| compound | symmetry | functional | result |
|---|---|---|---|
| Ti$_2$Pt$_9$Sn | #123 | DFT (r2SCAN) | electrons per atom (filled shells, Ti 3d) 2.7; band centre from the Fermi level (filled shells, Ti 3d) -3.45 eV; electrons per atom (filled shells, Pt 5d) 9.0; band centre from the Fermi level (filled shells, Pt 5d) -3.93 eV; electrons per atom (filled shells, Sn 5s) 1.4; band centre from the Fermi level (filled shells, Sn 5s) -8.55 eV |
| C10H8Cl4N2Re | Pc | r²SCAN+rVV10 | electrons per atom (filled shells, N 2p) 3.4; band centre from the valence band top (filled shells, N 2p) -5.69 eV; electrons per atom (filled shells, H 1s) 0.6; band centre from the valence band top (filled shells, H 1s) -6.16 eV; electrons per atom (filled shells, Re 5d) 4.9; band centre from the valence band top (filled shells, Re 5d) -2.91 eV |